Simulation summary

At the r²SCAN with a full core hole level, an O atom (neighbours Ga at 1.89 Å (which has 4 O), Ga at 1.97 Å (4 O), In at 2.16 Å (4 O); 2.27 Å from the defect) at an O vacancy (charge +2; the missing O was bonded to 2 In and 1 Ga; nearest metals Ga at 2.1 Å, In at 2.4 Å, In at 2.8 Å, Ga at 3.5 Å and In at 3.8 Å) in amorphous InGaZnO4 (cooled at 270 K/ps) (remark: such values missed their lab check; a learned potential made the glass; includes a lasting rearrangement of the glass) shows a shift in the O K-edge absorption threshold with respect to the same atom without the defect of -0.07 eV and a shift of the intensity-weighted mean energy of the O K-edge absorption vs. the same atom with the defect absent of 0.17 eV. At the LDA on r²SCAN+rVV10 geometries level, an M-phase (P21/c) HfO₂ (1̄11) film with 6 layers of metal ions and vacuum on both sides (with 2 H2O taken up on each face, doped with 2 Y for Hf and 1 O vacancy per 44 Å² cell, dopants in the middle layers) (remark: not checked against measurements; sensitive to the arrangement of H) shows a doping-induced change in vacuum-level offset (absolute value) of 0.44 eV. At the r²SCAN+rVV10 level, the band of the symmetric N-H stretch of hydrogen-bonded NH2 bonded to Si (6 modes per cell) at the reacting site before the step N-H* + HfCl4 → N-HfCl3* + HCl on β-Si₃N₄(101̄0) functionalized with NH₂ at 4.5/nm² and NH at 4.5/nm² (1.3 nm² cell) (remark: such values missed their lab check in r2SCAN+rVV10; rough for a hydrogen-bonded group) shows an anharmonic vibrational frequency in the Morse approximation of 3253 1/cm. According to r²SCAN with HSE06 band edges, the point defect Hf_Zn in zinc blende ZnS has a most positive thermodynamically stable charge state of 2 e and a lowest value of q among the stable charge states of 0.00 e. At the PBE0-D3(BJ)//ωB97X-D3(BJ) level, the product complex of the gas-phase silylation Sc(acac)3 + SiH4 → Sc(SiH3)(acac)2 + Hacac (singlet; Hacac: acetylacetone (enol), acac: acetylacetonate) (remark: not checked against measurements) shows a 298 K enthalpy referenced to the isolated reactants of 160.8 kJ mol⁻¹. At the DFT-HSE06 level, interstitial C near the interface of Al2O3 on 4H-SiC(0001) (2.8 Å into the amorphous Al2O3 from interface 1, the Si face, (0001), of 4H-SiC against Al2O3, bonded to 1 Al + 2 O at charge +2, bonded to 2 Al + 1 H + 1 O at charge -2) (remark: one site in one model; its rebonding leaves an atom further out short of a bond; the defect moves or rebonds away from this site) shows a total spin moment in charge state 0 of 0.00 Bohr magnetons, a shortest bond length of the C atom, to H, charge state 0 of 1.107 angstrom and an IAO charge of the C atom, charge state 0 of -0.63 e. According to DFT-HSE06, the (Sc_Hf + W_Hf) complex in monoclinic HfO₂ (space group P2₁/c) (charge +2, spin 1/2, about C1 symmetry, nucleus: O with 3 Hf at 2.04 to 2.18 Å, 2.74 Å from the atom with the most spin) (remark: the sign means little, as η is near 1) has an oxygen-17 quadrupole coupling constant (QCC) of -1.40 MHz and a η_Q of 0.97. At the DD-r²SCAN level, the (Be_C + Si_C) complex in cubic diamond (C) (in its lowest form at each charge) shows a lowest principal value of the defect elastic dipole, q = -1, Fermi energy at the valence-band maximum (expansion positive) of 19.6 eV, an intermediate principal value of the elastic dipole tensor (positive = expansive) for charge state -1, Fermi level at the VBM of 40.3 eV and an elastic dipole tensor, max. principal value (q = -1, E_F at VBM, > 0 for expansion) of 40.3 eV. According to transition-state theory on RPBE with r²SCAN+rVV10's prefactor, an isolated Ni adatom on Au(100) (remark: the same calculation in r2SCAN+rVV10 missed its lab check on barriers; the prefactor is assumed, and may be tenfold off) has a rate constant k_ex(25 °C) per path for exchange with a surface atom of 4.2e+10 s⁻¹ and a rate constant k_ex(100 °C) per path for exchange with a surface atom of 1.1e+11 s⁻¹. According to PBE0-D3(BJ)//ωB97X-D3(BJ), the gas-phase reaction of (η5-C5H5)Rh(η2-C2H4)2 with HBr to form Rh(C₂H₄)₂Br and C5H6 (remark: the same calculation in ωB97M-V missed its lab check on activation energies; the saddle lies below the separated products) has a 298 K activation enthalpy for the singlet channel measured from the separated-reactant asymptote of 67.9 kJ mol⁻¹. At the DFT-r2SCAN level, an H atom (of a hydroxyl; nearest O at 0.977 and 2.32 Å; its O has In at 2.32 Å (which has 6 O), In at 2.32 Å (5 O), In at 2.38 Å (5 O)) at an O vacancy holding two H (charge +2; as one H on metal and a hydroxyl; the missing O was bonded to 4 In; nearest metals In at 2.1 Å, In at 2.1 Å, In at 2.4 Å, In at 2.6 Å and In at 3.5 Å) in In₂O₃ in the amorphous phase (remark: such values missed their lab check, which had only other elements; a learned potential made the glass) shows a NQCC C_Q for ²H of 0.268 MHz and an asymmetry parameter η of the electric field gradient tensor of 0.04. According to r²SCAN+rVV10//rev-vdW-DF2, CH₃CHOH on Mo(110) with preadsorbed ethylbenzene (1.7 molecules/nm²) (1.75 nm² cell, PhEt: ethylbenzene) (remark: the same calculation in rev-vdW-DF2 missed its lab check on clean surfaces; the search may have missed a lower arrangement of the layer) has a formation energy relative to CH₄(g), H₂O(g) and H₂(g) of 1.29 eV. According to a mean-field microkinetic model on RPBE//rev-vdW-DF2 (worse than guessing on published processes), thermal atomic layer deposition of Ru on Ru(0001) using Ru(hfac)2(CO)₂ followed by O₂ (doses: 10 Pa for 2 s then 100 Pa for 10 s, with 5 s purges, hfac: hexafluoroacetylacetonate) (remark: this model missed its lab check; the model has no sink for the precursor's carbon, so any that stays limits growth; etching; that may be false, as this functional puts deposition too far uphill; etching may be this functional's error) has a net Ru growth per cycle at 400 °C of -1.1 atoms/nm². According to ωB97X-D3(BJ), the Cp2MoH2 + TiCl₄ → Cp2Mo(H)Cl + TiHCl₃ exchange in the gas phase has an entropy change from separated reactants to the transition state on the singlet potential energy surface at 298 K and 1 bar of -173.9 J/(mol K) and a ZPE contribution to ΔH‡ relative to the separated reactants on the singlet surface of 3.2 kJ mol⁻¹. According to DFT-r2SCAN, Si diffusion along the coincidence interface of Rh(111) with Si-terminated 3C-SiC(111) (matched at 4:3 surface cells, rotated by 30°, SiC strained by 0.7% and 0.7%) (remark: this method missed its lab check; an idealized interface) has a Si–V pair migration energy along [1̄01] (Rh sites) of 0.99 eV, a Si–V pair migration energy along [12̄1] (Rh sites) of 0.99 eV, an E_m(Si_i) along [1̄01], interstitial or interstitialcy of 1.14 eV and an E_m(Si_i) along [12̄1], interstitial or interstitialcy of 1.14 eV. According to PBEsol on HSE06 geometries, the model's 4 O atoms bonded to two Al and two Zn in the amorphous Al2O3 in a stack of amorphous Al₂O₃/amorphous InGaZn₄O₇ heterostructure (remark: atoms' shifts narrowly missed their lab check; one small model of the interface) has a site-averaged O 1s XPS binding energy shift from the mean peak position inside the amorphous Al₂O₃ (initial-state approximation) of 0.51 eV, a lower end of the range of initial-state O 1s binding energy shifts from the average line inside the amorphous Al₂O₃ of 0.31 eV and a highest initial-state O 1s binding energy shift with respect to the average inside the a-Al₂O₃ of 0.88 eV. At the r²SCAN on r²SCAN+rVV10 geometries level, a surface Al atom (bonded to 3 O, and to O of the adsorbate; 0.3 Å above the adsorbate-free surface's top heavy atom) beside intact adsorbed WOCl4 on clean α-Al₂O₃(0001) surface (coverage 0.73 per nm²) (remark: partly dissociated, with a bond stretched by over 18%; at best metastable, as a reacted form is lower; a bond of the surface opens) shows a Bader charge on Al in the ground state of 2.48 e and a Bader charge on core-ionised Al, counting the hole's positive charge of 2.97 e. According to RPBE//rev-vdW-DF2, the splitting of surface-bound SiI₃OCH₃ into surface-bound CH₃O and SiI₃ on the Si-terminated (210) face of HfSi (b shortest, a longest) (remark: the path may rise further; it probably has a faster way to split; only an estimate, as no saddle converged) has an energy of the activated complex relative to the reactant in the gas phase of -0.85 eV. According to B3LYP-D4/C-PCM, the second transition state (TS2) in the mechanism by which H₃PO₄ cleaves the Ti–O bond of Ti(OH)F₂-OTi(OH)₃ (a cluster representing TiO₂) in water (3 further explicit waters, etchant at 1 mol/L, a path on which the metal first binds the new group; at this point: Ti-O forms) has a Ti–O distance to the leaving group of 1.793 angstrom, a modulus of the imaginary frequency ω_i of 102 1/cm, a forming Ti–O bond distance of 2.891 angstrom and an angle between the incoming and leaving groups at the reaction center of 84 °. According to DFT-r2SCAN, an O atom (bonded to 3 In; 2.95 Å from the defect) at interstitial H (charge -1; as H on metal; nearest metals Ga at 1.8 Å, In at 1.9 Å, In at 3.0 Å, In at 3.6 Å and In at 3.7 Å) in amorphous In-Ga oxide (In:Ga = 1:1) (remark: such values missed their lab check; a learned potential made the glass; usually not the lowest form at this charge; includes a lasting rearrangement of the glass) has a C_Q(¹⁷O) of -3.91 MHz and an asymmetry parameter η of the electric field gradient tensor of 0.86. At the LAK on r²SCAN geometries level, an O atom (bonded to 2 In and 2 Ga; 3.17 Å from the defect) at interstitial H (charge -1; as a hydroxyl; nearest metals Ga at 2.5 Å, Zn at 2.5 Å, Zn at 2.6 Å, Ga at 2.7 Å and In at 2.9 Å) in amorphous multicomponent oxide with In, Ga and Zn cations in a mole ratio of 1:3:2 (remark: such values missed their lab check; a learned potential made the glass; metals trap two of the electrons, and in HSE06 such forms are almost never as stable as charge +1; includes a lasting rearrangement of the glass) shows a C_Q(¹⁷O) of -3.03 MHz. According to HSE06 ΔSCF, a Ga atom (bonded to 4 O at 1.78 to 1.93 Å; 4.3 Å from the defect's centre; 1.1 Å into the amorphous InGaZnO4 from the interface) at C on O's site with added H (charge +5; 5.2 Å into the amorphous InGaZnO4 from the interface) in a stack of amorphous SiO2 on amorphous InGaZnO4 (remark: atoms' shifts narrowly missed their lab check; one small model of the interface; includes a wider rearrangement of the stack; an unsure alignment; atoms move off their sites) has a Ga 2p chemical shift from the average binding energy in the bulk-like region of the amorphous InGaZnO₄ in the absence of the defect of 0.84 eV. According to DFT-r2SCAN, C54 TiSi₂ with Ta substituted on Ti sites at the (131) twin boundary (substituting for Ti 2.6 Å from the boundary plane, one solute atom per 0.73 nm², with a the shortest axis and c the longest) (remark: not checked against measurements) has a segregation energy relative to a substitutional site in bulk TiSi₂ (negative = favorable segregation) of 0.15 eV. According to DFT-r2SCAN, InN (space group P6₃mc) (wurtzite structure, in tension along [0001], other stresses relaxed) has a true stress σ at a tensile strain of 15% of 24.8 GPa, a true stress σ at a tensile strain of 16.3% of 25.0 GPa, a true stress σ at a tensile strain of 16.9% of 25.0 GPa, a true stress σ at a tensile strain of 17.5% of 24.7 GPa, a true stress σ at a tensile strain of 18.1% of 24.4 GPa and a true stress σ at a tensile strain of 18.8% of 23.8 GPa.